r2SCAN+rVV10 run on silicon (100) surface (2×1) whose dimers each carry one hydrogen atom and one OH group, with all the groups on the same side of the row, Cl atom (in Cl3Ge; bonded to Ge; accepting an H bond from O; one of 3 alike) of reacted GeCl4 (split into Cl3Ge (on Si) and Cl (on Si)), adsorbed at a surface density of 0.85 × 10¹⁴ per cm² (remark: the surface is metastable, as it has a lower form; includes a rearrangement of the slab; other products may be lower) finished: Cl–Ge bond length = 2.17 angstrom, d(H···A) of the H-bond accepted from O = 2.22 angstrom, height along the surface normal, measured from the adsorbate-free slab's topmost heavy atom = 1.4 angstrom
r2SCAN+rVV10 run on pristine p(2×2)-reconstructed Ge(100) with buckled dimers, Cl atom (bonded to Ge of the surface) of the adsorbed product of the step ZrCl4 → ZrCl3* + Cl*, adsorbed at a surface density of 0.78 × 10¹⁴ per cm² (remark: the product may have lower forms) finished: adsorbate–substrate bond distance d(Cl–Ge) = 2.19 angstrom, height along the surface normal, measured from the adsorbate-free slab's topmost heavy atom = 1.5 angstrom